First-principles data

DFT (PBEsol) predicts that an fcc Cu bicrystal with substitutional Ti at its Σ5 (310)[001] symmetric tilt boundary (0.20 nm² of boundary per Ti atom, tensile test along the boundary normal at T = 0 K, in-plane lattice constants held fixed, 40-site bicrystal, shortest in-plane dimension 3.6 Å, boundary separation 12 Å) (remark: not checked against measurements) has a change in ideal tensile strength relative to the clean grain boundary of 22.5 %.